crystal & space group & system & theory & remark & principal ⁷³Ge hyperfine value (smallest in size) [MHz] & principal ⁷³Ge hyperfine value (middle in size) [MHz] & principal ⁷³Ge hyperfine value (largest in size) [MHz] \\
\hline
zinc-blende SiGe & F$\bar{4}$3m & H at an interstitial site adjacent to C replacing Si, an ordered alloy, charge 0, spin 1/2, about C3v symmetry, nucleus: Ge with 4 Si at 2.39 to 2.40 Å, 3.65 Å from the atom with the most spin, mean of 3 alike & HSE06 hybrid DFT & the isotropic part lacks core polarization & -16.1 & -16.8 & -21.0 \\